Computed values

At the r2SCAN+rVV10 on rescaled r2SCAN geometries level, S trapped at a vacancy of Mo in Mo2C (Pbcn) (remark: not checked against measurements; the lowest interstitial has a host atom off its site, which may take a high barrier to reach; in the undisturbed crystal it would dissolve less, bind to vacancies more strongly and perhaps move faster) shows a common logarithm of the vacancy content per matrix atom that puts half of the S in S–vacancy complexes at 100 °C of -40.7, a common logarithm of the vacancy content per matrix atom that puts half of the S in S–vacancy complexes at 400 °C of -22.7 and a common logarithm of the vacancy content per matrix atom that puts half of the S in S–vacancy complexes at 800 °C of -14.3.